{"formula": "Ba3AlSn3", "sg": "C2/m", "xc": "r²SCAN", "mean Bader charge on barium atoms [e]": 1.18, "mean Bader charge on aluminum atoms [e]": 0.45, "mean Bader charge on tin atoms [e]": -1.33}
{"formula": "BaSr5Au6", "sg": "Cmmm", "xc": "r²SCAN", "mean Bader charge on barium atoms [e]": 1.19, "mean Bader charge on strontium atoms [e]": 1.36, "mean Bader charge on gold atoms [e]": -1.33}
{"formula": "Ti2MoB2", "sg": "P4/mbm", "xc": "r²SCAN", "mean Bader charge on titanium atoms [e]": 1.42, "mean Bader charge on molybdenum atoms [e]": -0.22, "mean Bader charge on boron atoms [e]": -1.31}
{"formula": "HgCd4O5", "sg": "C2/m", "xc": "r²SCAN", "mean Bader charge on mercury atoms [e]": 0.96, "mean Bader charge on cadmium atoms [e]": 1.26, "mean Bader charge on oxygen atoms [e]": -1.20}
{"formula": "KDyMnSe3", "sg": "Cmcm", "xc": "r2SCAN+rVV10", "mean Bader charge on potassium atoms [e]": 0.83, "mean Bader charge on dysprosium atoms [e]": 1.87, "mean Bader charge on manganese atoms [e]": 1.01, "mean Bader charge on selenium atoms [e]": -1.24}
{"formula": "CsAuI2Br2", "sg": "P2_1/c", "xc": "r2SCAN+rVV10", "mean Bader charge on cesium atoms [e]": 0.84, "mean Bader charge on gold atoms [e]": 0.32, "mean Bader charge on iodine atoms [e]": -0.20, "mean Bader charge on bromine atoms [e]": -0.38}
{"formula": "La5C2Br9", "sg": "Pnma", "xc": "r2SCAN+rVV10", "mean Bader charge on lanthanum atoms [e]": 1.85, "mean Bader charge on carbon atoms [e]": -1.34, "mean Bader charge on bromine atoms [e]": -0.73}
{"formula": "TaFe2B", "sg": "Cmcm", "xc": "r²SCAN", "mean Bader charge on tantalum atoms [e]": 1.25, "mean Bader charge on iron atoms [e]": -0.13, "mean Bader charge on boron atoms [e]": -0.98}
{"formula": "CaV2O5", "sg": "Pmmn", "xc": "r2SCAN+U", "mean Bader charge on calcium atoms [e]": 1.64, "mean Bader charge on vanadium atoms [e]": 2.13, "mean Bader charge on oxygen atoms [e]": -1.18}
{"formula": "CdBeSe2", "sg": "Pmn21", "xc": "r²SCAN", "mean Bader charge on cadmium atoms [e]": 0.81, "mean Bader charge on beryllium atoms [e]": 1.64, "mean Bader charge on selenium atoms [e]": -1.22}
{"formula": "Au4Ga3Sb3", "sg": "P3m1", "xc": "r²SCAN", "mean Bader charge on gold atoms [e]": -0.75, "mean Bader charge on gallium atoms [e]": 0.59, "mean Bader charge on antimony atoms [e]": 0.40}
{"formula": "Sr2Pd3P3", "sg": "Immm", "xc": "r²SCAN", "mean Bader charge on strontium atoms [e]": 1.42, "mean Bader charge on palladium atoms [e]": -0.33, "mean Bader charge on phosphorus atoms [e]": -0.61}